Computed values

crystal & symmetry & case & functional & result & measured \\
\hline
intermetallic Ta₂W₃Mo₂ & No. 166 & - & r²SCAN & calculated density 16.08 g/cm^3; ΔE vs. competing phases 12 meV per atom; energy of cohesion 7.43 eV atom⁻¹; Fermi-level density of states 0.39 per eV per atom & - \\
Li2O & Fm-3m & no spin & r²SCAN & calculated density 2.08 g/cm^3; energy of cohesion 3.98 eV atom⁻¹ & Li2O (Fm-3m): density 2013 kg/m³, or 2.013 g/cm³ (298 K), cohesive energy 1168 kJ/mol (atomization energy of the solid, per formula unit) \\
copper palladium selenide CuPdSe₂ & No. 12 & - & r2SCAN+rVV10 & calculated density 6.99 g/cm^3; ΔE vs. competing phases 102 meV per atom; energy of cohesion 3.68 eV atom⁻¹; Fermi-level density of states 0.25 per eV per atom & - \\
cerium copper zinc phosphide CeCuZnP₂ & No. 156 & - & r²SCAN & calculated density 5.82 g/cm^3; ΔE vs. competing phases -11 meV per atom; energy of cohesion 4.11 eV atom⁻¹; Fermi-level density of states 0.11 per eV per atom & - \\
intermetallic Ba₂Pt₃Ga₅ & No. 72 & - & r²SCAN & calculated density 9.51 g/cm^3; ΔE vs. competing phases 30 meV per atom; energy of cohesion 4.32 eV atom⁻¹; Fermi-level density of states 0.40 per eV per atom & - \\
Y3ZrO6 & R3 & no spin & r²SCAN & calculated density 5.22 g/cm^3; energy of cohesion 7.20 eV atom⁻¹ & - \\
6H-Ba₄Ta₂O₉ & No. 176 & - & r²SCAN & calculated density 6.59 g/cm^3; ΔE vs. competing phases -15 meV per atom; energy of cohesion 6.52 eV atom⁻¹ & - \\
monoclinic wolframite-type CuWO₄ & - & - & r²SCAN & calculated density 7.93 g/cm^3; ΔE vs. competing phases 16 meV per atom; energy of cohesion 5.65 eV atom⁻¹ & CuWO4 (P-1): density 7.5 g/cm³ (298 K) \\